hydroxylated monoclinic HfO2(001), with 7.6 bridging OH per nm², after adding 7.6 HF per nm², one impact of a neutral 25 eV Ar atom, incident along the normal, aimed at a point 0.1 Å from the highest Hf atom, on a line that passes 0.70 Å from F at the top and 1.99 Å from H at the top, slab at 0 K, depths below the host's highest atom, negative above it
functional: r2SCAN molecular dynamics
remark: the total energy wasn't well conserved; one trajectory, not a mean
gain in potential energy (at 78.7 fs): 12.51 eV
gain in potential energy (at 96.8 fs): 11.28 eV
gain in potential energy (at 113.6 fs): 11.91 eV
gain in potential energy (at 145.9 fs): 11.32 eV
gain in potential energy (at 162.1 fs): 11.18 eV
gain in potential energy (at 202.7 fs): 10.26 eV